| Compound | Symmetry | Case | Method | Remark | Result |
|---|---|---|---|---|---|
| monoclinic HfO$_{2}$ | P2$_{1}$/c, No. 14 | lead dopant on a hafnium site, net spin 1 μB at charge -1 and 0 μB at charge -2 | r2SCAN | one charge is never the lowest (negative U); the host also self-traps holes; such values missed their lab check | emission width at 0 K (hole capture at charge -2) 0.51 eV |
| 4H-SiC | - | silicon divacancy, on the quasi-cubic site of Si and the quasi-cubic site of Si, net spin 2 μB at charge 0 and 3 μB at charge -1 | r2SCAN | the same atoms are lower as another defect; the spin is unsure; may be a broken-symmetry spin state; such values missed their lab check | emission width at 0 K (electron capture at charge 0) 0.33 eV; emission width at 0 K (hole capture at charge -1) 0.38 eV |
| wurtzite GaN | P63mc | interstitial O, net spin 1 μB at charge +1 and 0 μB at charge 0 | HSE06 | the same atoms are lower as another defect; such values missed their lab check | emission width at 0 K (electron capture at charge +1) 0.33 eV |
| beta-Si3N4 | P63/m | Os on Si's site, net spin 2 μB at charge -4 and 1 μB at charge -5, in a metastable form at charge -5 | DD-r²SCAN | one charge is never the lowest (negative U); the spin is unsure; an unsure charge correction; such values missed their lab check | emission width at 0 K (hole capture at charge -5) 0.48 eV |
| diamond cubic Si | Fd$\bar{3}$m, No. 227 | substitutional tellurium atom, net spin 0 μB at charge +2 and 1 μB at charge +1 | r2SCAN | such values missed their lab check | emission width at 0 K (electron capture at charge +2) 0.07 eV; emission width at 0 K (hole capture at charge +1) 0.07 eV |